First-principles data

DFT (r2SCAN) run on amorphous InGaZnO_x (In/Ga/Zn molar ratio 3/2/1), In atom (bonded to 6 O; 3.89 Å from the defect) at interstitial H (charge +1; as a hydroxyl; nearest metals Ga at 2.4 Å, In at 2.5 Å, In at 2.8 Å, In at 2.9 Å and In at 3.0 Å) (remark: such values missed their lab check, which had only other elements; a learned potential made the glass) finished: ¹¹⁵In NQCC (C_Q) = -166 MHz, electric field gradient asymmetry parameter = 0.67